DFT results

Q: What does r²SCAN ΔSCF on r²SCAN+rVV10 geometries give for a surface Zr atom (bonded to 6 O, and to O of the adsorbate; 1.4 Å below the adsorbate-free surface's top heavy atom) beside intact adsorbed MoO2Cl2 on bare, unpassivated (-111) surface of the monoclinic polymorph of ZrO₂ (adsorption density 0.75 nm⁻²) (remark: its lab check passed, but had no case like this; at best metastable, as a reacted form is lower; less sure for a transition metal in a compound)?
A: The core-level Zr 3d5/2 binding-energy shift (relative to the substrate's own line) is -0.07 eV, the initial-state part of the Zr 3d5/2 shift (relative to the substrate's own line) is -0.12 eV and the final-state (screening) part of the Zr 3d5/2 shift (relative to the substrate's own line) is 0.05 eV.